At the DFT-r2SCAN level, Ru$_3$Y$_3$Ge$_2$Si in P$\bar{6}$2m shows a distance between the nearest ruthenium and silicon atoms of 2.48 Å, a distance between the nearest ruthenium and germanium atoms of 2.83 Å and a distance between the nearest yttrium and germanium atoms of 2.85 Å. According to DFT-r2SCAN, Ga$_4$Cu$_4$Sc$_3$ in Immm has an ε$_2$^inter(0.5 eV) of 81, an ε$_2$^inter(0.75 eV) of 45, an ε$_2$^inter(1 eV) of 25, an ε$_2$^inter(1.25 eV) of 23, an ε$_2$^inter(1.5 eV) of 20 and an ε$_2$^inter(2 eV) of 17. According to DFT-r2SCAN, SrCl$_2$F$_8$ in I422 has an electron effective mass in the ab plane of 2.1 m_e and an electron effective mass along the c axis of 1.6 m_e. At the DFT-r2SCAN level, GaMoNbTi in P4mm shows an ω$_p$ of 2.94 eV, a root-mean-square Fermi velocity of 3.70 ×10⁵ m/s, a product of resistivity and mean free path of 23.4 ×10⁻¹⁶ Ω m², a lowest free-carrier plasma energy of 2.93 eV, a largest principal plasma frequency of 2.94 eV and an electrical resistivity times electron mean free path (ρ·λ) for transport along the best axis of 20.8 ×10⁻¹⁶ Ω m². According to DFT-r2SCAN, Sc2Ir3Zn in P-3m1 has an ε$_2$^inter(0.5 eV) of 36, an ε$_2$^inter(0.75 eV) of 20, an ε$_2$^inter(1 eV) of 16, an ε$_2$^inter(1.25 eV) of 26, an ε$_2$^inter(1.5 eV) of 29 and an ε$_2$^inter(2 eV) of 16. According to DFT-r2SCAN, AlNiSc$_2$ in P4/mmm has an unscreened Drude plasma energy of 3.86 eV, a smallest eigenvalue of the unscreened plasma frequency tensor of 2.62 eV, a lowest volume plasmon energy E$_p$ of 13.82 eV, a solar energy absorption of an opaque layer of 45 %, a visible light transmittance of a 10 nm film of 28 % and a spectral width of the hyperbolic regime of 0.00 eV. According to r2SCAN+rVV10, C$_{15}$H$_{18}$O$_4$S in P$\bar{1}$ has a distance between the nearest carbon and hydrogen atoms of 1.08 Å, a distance between the nearest carbon and oxygen atoms of 1.21 Å, a first-neighbor distance r(C–C) of 1.36 Å and a distance between the nearest oxygen and sulfur atoms of 1.50 Å. According to DFT-r2SCAN, GaMg$_2$Ge in P2$_1$/m has a magnitude of C$_Q$(Ge) of 10.0 MHz and a position of the highest-frequency peak in the germanium NQR spectrum of 1.53 MHz. At the DFT-r2SCAN level, Zr8Co2Zn in C2/m shows an ε$_2$^inter(0.5 eV) of 66, an ε$_2$^inter(0.75 eV) of 53, an ε$_2$^inter(1 eV) of 43, an ε$_2$^inter(1.25 eV) of 38, an ε$_2$^inter(1.5 eV) of 34 and an ε$_2$^inter(2 eV) of 25. According to DFT-r2SCAN, In$_2$LaCa in Fm$\bar{3}$m has an unscreened Drude plasma energy of 4.69 eV, a lowest volume plasmon energy E$_p$ of 10.21 eV, a plasmonic quality factor −ε$_1$/ε$_2$ at 633 nm of 0.12, a solar energy absorption of an opaque layer of 39 %, a visible light transmittance of a 10 nm film of 19 % and a ⟨ε$_2$^inter⟩ (800–2500 nm) of 20. At the r2SCAN+rVV10 level, WTaS$_4$ in Cmm2 shows a ⟨q$_{Bader}$⟩(Ta) of 1.87 e, a ⟨q$_{Bader}$⟩(W) of 1.45 e and a ⟨q$_{Bader}$⟩(S) of -0.83 e. At the r2SCAN+U level, trimanganese tellurate in R$\bar{3}$ shows an electron effective mass of 0.40 m_e.